First-principles data

crystal, symmetry, system, method, remark, result
RaNa₂SiS₄, "I4̄2m, tetragonal", -, HSE12s, -, computed band-gap energy 4.08 eV
Sc₃As₂S, "C2/c, monoclinic", -, TM, doubtful: it includes the strain energy of another functional's geometry, heat of formation -1.66 eV per atom
ordered In₀.₅Ga₀.₂₅Al₀.₂₅P, "Amm2, orthorhombic", "neutral gallium interstitial (Gaᵢ), 32-atom supercell, elemental reference states", vdW-DF2, -, defect formation energy 3.21 eV
Hf₄RhCu, "P4/mmm, tetragonal", -, PET-OMAD-S (machine-learned potential), without LO-TO splitting, top zone-centre optical mode 165 1/cm
Hf₅C₃Sn₂, "C2/m, monoclinic", -, r2SCAN, -, a-axis length 5.765 Å; lattice parameter b 3.330 Å; cell parameter along the c axis 17.14 Å
Na2TlInS4, P2/m, -, r2SCAN, -, a-axis length 6.712 Å; lattice parameter b 3.869 Å; cell parameter along the c axis 7.023 Å
MgCd₃Hg₂Te₆, "P3m1, trigonal", "neutral vacancy on the cadmium sublattice (V_Cd) (site 1 of 3), 36-atom supercell", PBEsol, -, computed largest energy gap near the Fermi level 0.228 eV; computed highest occupied to lowest unoccupied eigenvalue gap 0.000 eV
Sc₃TiN₄, "Pm3̄m, cubic", -, PET-OMat-S (machine-learned potential), -, G_VRH 164.7 GPa; Young's modulus (Voigt–Reuss–Hill average) 389.3 GPa; stiffness matrix element C11 415.2 GPa; stiffness matrix element C12 98.63 GPa; stiffness matrix element C44 169.1 GPa; polycrystalline Poisson's ratio ν (Hill average) 0.182